Computed values

Formula  Functional  Energy relative to the initial configuration [eV]
Si: the Si(001) surface with 1 Cl, 1 Ge and 3 H added, structure 973bad  Ours   (PBEsol)  -0.38